First-principles data

HISS gives an O vacancy with added F near the interface of monoclinic HfO2(001) on amorphous SiO2 (0.2 Å into the monoclinic HfO2 from interface 1) (remark: one site in one model; shallow levels aren't counted; the defect moves or rebonds away from this site; includes a wider rearrangement of the stack; its depth differs with its charge) an equilibrium defect charge state for E_F at the monoclinic HfO2 VBM of 1 e and a stable q for E_F = CBM of monoclinic HfO2 of -1 e.